[r2SCAN+SOC] ZrTi2N4 (zirconium titanium nitride) in Cmcm, no. 63, electron transport (remark: The undoped crystal's own electrons and holes change the coefficient by 10 μV/K or more up to 10²⁰ per cm³ at 300 K, up to 10²¹ at 600 K and up to 10²¹ at 900 K, and the second set's often at heavier doping and lower temperature too. Those values, of which some even have their sign reversed, hang on the overlap, and on giving electrons and holes the same relaxation time. r2SCAN can close a real gap. HSE06 gives these bands no gap): S at carrier concentration 1e+18 cm⁻³ and T = 900 K = 5 uV/K
[r2SCAN] intermetallic V3Cr2Au in P4/mmm, no. 123: magnitude of the Au quadrupole coupling constant = 215 MHz, highest-frequency Au NQR line = 107 MHz